According to AM05, β-GaAlO3 (-1% biaxial strain in the (001) plane) has a hole mass (harmonic mean over directions) of 3.402 m_e.

At the WC level, trigonal Mo2SSe2Te (P3m1) shows a hole mass (harmonic mean over directions) of 0.920 m_e.